Calculated properties

Calculations on a free-standing (001) film of 6 cation layers cut from tetragonal (P42/nmc) HfO2 (indexed on a 3.6 × 3.6 × 5.2 Å cell, with 2 HCl taken up on each face per 25 Å² cell) with HSE06 on r²SCAN+rVV10 geometries (remark: this method missed its lab check; sensitive to the arrangement of H; the k-mesh can miss a band edge) yield an ionisation energy (from the bulk band edge, mean of both faces) of 9.96 eV.
Calculations on a substrate-free ZrO₂ film with a thickness of 6 cation layers, cut parallel to the (001) plane of the polar Pca21 crystal (polar axis c, 1×2 cell, with 3 × (OH⁻ added on the positive face and H⁺ added on the negative face) per 53 Å² cell) with r²SCAN+rVV10 (remark: the same calculation in HSE06 missed its lab check; sensitive to the arrangement of H; the k-mesh can miss a band edge) yield an ionisation energy (from the bulk band edge, polarization's positive face) of 7.24 eV and an ionisation energy (from the bulk band edge, polarization's negative face) of 6.73 eV.